Computed values

## trigonal tin(II) bromide in P-3m1
vdW-DF-C09 results
bulk modulus: 20 GPa

## tetragonal ZnCa4O5 in I4
MACE-MPA-0 (machine-learned potential) results
bulk modulus: 102 GPa

## rhombohedral Co3MnHf2 in R-3m
GGA-PBEsol results
bulk modulus: 196 GPa

## trigonal Hg2Cd2SeTe3 in P3m1
GGA-PBEsol results
bulk modulus: 43 GPa

## V3AlN2 in P63/mmc
GGA-PBEsol results
bulk modulus: 223 GPa

## Au5NiP in P4/mmm
r²SCAN results
bulk modulus: 133 GPa

## orthorhombic TiTe3Se in Ama2
SevenNet-l3i5 (machine-learned potential) results
bulk modulus: 18 GPa

## tetragonal ordered Ge0.5Sn0.5Te in P4/mmm
GGA-PBEsol results
bulk modulus: 51 GPa

## tetragonal MoTi3C4 in I4/mmm
PET-OMAD-S (machine-learned potential) results
bulk modulus: 268 GPa

## trigonal Sn2Rh2YMg in P-3m1, fixed MgYRh2Ge2 cell
HSE results
bulk modulus: 171 GPa

## tetragonal Fe2WCSn in P4/mmm
PET-OMat-S (machine-learned potential) results
bulk modulus: 162 GPa

## orthorhombic In5Hf3 in Pmmm
SevenNet-l3i5 (machine-learned potential) results
bulk modulus: 87 GPa

## tetragonal SnAl2S in I-42d
r²SCAN results
bulk modulus: 57 GPa

## ScWF6 in Fm-3m
GGA-PBEsol results
bulk modulus: 105 GPa

## cubic Ga3ZnAu2 in Pn-3m
r²SCAN results
bulk modulus: 97 GPa

## orthorhombic HfCaN2 in Pmmn
BLYP results
bulk modulus: 116 GPa